First-principles data

crystal	space group	case	theory	remark	result	lab value
Sc5YN6	No. 12	-	PET-MAD-S 1.6 (machine-learned potential)	-	Voigt–Reuss–Hill shear modulus 154.8 GPa; Young's modulus E in the Hill approximation 362.1 GPa; isotropic Poisson ratio (VRH) 0.169; longitudinal sound velocity v_l (polycrystalline) 9.152 km/s; isotropic aggregate V_S 5.775 km/s; Debye temperature from elastic constants 829.8 K	-
Fe2Si(001) slab	No. 139	thickness t = 17.6 Å	DFT-LDA	-	average DOS within approximately ±0.2 eV of the Fermi level 0.935 states/eV per atom; degree of spin polarisation around E_F -10.66 %; largest local magnetic moment (spin contribution) 2.241 μ_B	-
Hf3S2Se2Te2	-	two-dimensional structure	DFT (PBEsol)	-	work function φ 4.95 eV	-
HgMn2S3(100) slab	No. 44	thickness t = 6.1 Å	DFT (PBE)	-	mean NN distance 2.389 Å; extent of the slab's atomic coordinates along the surface normal 4.537 Å; minimum interatomic distance 2.335 Å	-
ZnLi	No. 123	-	DFT (PBEsol)	-	a-axis length 3.029 Å; c-axis length 3.032 Å	-
LiNbO2	P63/mmc	F substituting for O, 1 in 16	SevenNet-0+D3(BJ) (machine-learned potential)	-	substitution energy E_sub 0.46 eV	-
ordered Ba0.75Sr0.25FCl	No. 107	-	PBE+D3(BJ)	doubtful: it includes the strain energy of another functional's geometry	formation energy -3.40 eV per atom	-
ordered WSSe0.5Te0.5	No. 156	Nb_{W} center (next to 3 S and 3 Te), sublattice concentration 1/8	r²SCAN+D3(BJ)	-	a-axis length 3.312 Å; c-axis length 12.91 Å; average distance from the impurity site to the 6 nearest atoms 2.589 Å; volume change per atom 0.718 %	-
TiWO4	No. 65	-	DFT (PBE)	-	lowest zone-center optical phonon frequency (negative if imaginary) 147.8 cm⁻¹	-
ordered ZnSe0.5S0.5	No. 3	-	DFT (PBEsol)	-	D_calc 5.370 g/cm^3; mean NN distance 2.378 Å; a-axis length 6.654 Å; lattice parameter b 3.841 Å; c-axis length 8.776 Å; lattice parameter β (conventional cell) 90.01 degrees	-
GaAs	-	(10-10) film, about 10 Å thick	DFT (PBE)	-	conduction band minimum below the vacuum level 3.80 eV	-
SnCu3(0001) slab	No. 194	thickness t = 4.2 Å	DFT (r2SCAN)	-	average DOS within approximately ±0.2 eV of the Fermi level 0.471 states/eV per atom	-
Zn3Ag5	Amm2	-	PET-OMAD-S (machine-learned potential)	doubtful: the cell and its end members may not have kept one structure	mixing energy relative to Zn and Ag in the P63/mmc structure -61.51 meV/atom	-
In4PAs3	Cmm2	Sn substituting for As (site 2 of 3), 8.33% Sn	DFT (PBE)	-	a-axis length 8.689 Å; lattice parameter b 17.44 Å; c-axis length 6.171 Å; average distance from the impurity site to the 4 nearest atoms 2.793 Å; volume change per atom 1.486 %	-
Ag(001) slab	No. 225	thickness t = 10.1 Å	DFT (PBEsol)	-	work function φ 4.32 eV	work function = 4.64 eV (fcc, single crystal, (001) face)
rutile GeO2(100) slab	-	thickness t = 6.6 Å	PET-MAD-S 1.6 (machine-learned potential)	-	surface energy γ 1.15 J m-2	-